## amorphous InGaZnO4 quenched at 3 K/ps, In atom (neighbours O at 2.12, 2.12, 2.27, 2.40 and 2.46 Å; H at 1.75 Å; nearest metal In at 3.23 Å; 1.75 Å from the defect) at an O vacancy holding one H (charge -1; as H on metal; the missing O was bonded to 2 In and 1 Ga; nearest metals Ga at 1.5 Å, In at 1.8 Å, In at 2.3 Å, Zn at 3.1 Å and Zn at 3.2 Å)
HSE06 ΔSCF on r2SCAN geometries results
remark: not checked against measurements; a learned potential made the glass; it may ionize in a larger cell; metals trap two of the electrons, and in HSE06 such forms are almost never as stable as charge +1; without the cell's charged background, about 0.2 eV higher per unit of positive charge
core-level In 3d binding-energy shift (relative to its element's mean in the defect-free film): -0.60 eV

## Ru(0001) (clean surface), bis(cyclopentadienyl)ruthenium adsorbed on a full inhibitor layer of pyridine (bound by pyridine → pyridine*; 2.5 per nm²), 1.57 nm² supercell
transition-state theory on r2SCAN+rVV10 results
remark: not checked against measurements; with estimated vibrations
Arrhenius activation energy of molecular desorption (250 °C): 0.69 eV
log10 of the prefactor of molecular desorption in s⁻¹ (250 °C): 16.3
log10 of the rate constant of molecular desorption in s⁻¹ (150 °C): 8.0
log10 of the rate constant of molecular desorption in s⁻¹ (250 °C): 9.6
log10 of the rate constant of molecular desorption in s⁻¹ (350 °C): 10.7

## amorphous SiO2 with 4.1 OH per nm², band of the bend of CH bonded to two C (the 3rd highest in wavenumber of 6 such; 2 modes per cell) at the reacting site after the step O-H* + SiPh(OMe)3 → O-SiPh(OMe)2* + MeOH, 1.5 nm² cell
r2SCAN+rVV10 results
remark: not checked against measurements; one small patch, and a learned potential made the glass; the product may have lower forms
infrared intensity (per cell, field normal to the surface): 0.9 km/mol